HSE06 on r²SCAN+rVV10 geometries gives GaN:Zn,Si (8.33 and 8.33 cat%, respectively), layered hexagonal structure with the layers fixed flat (zero stress, one Ga₄₀Zn₄Si₄N₄₈ special quasirandom structure (SQS)) (remark: not checked against measurements) an energy above the wurtzite phase of 462.9 meV per formula unit.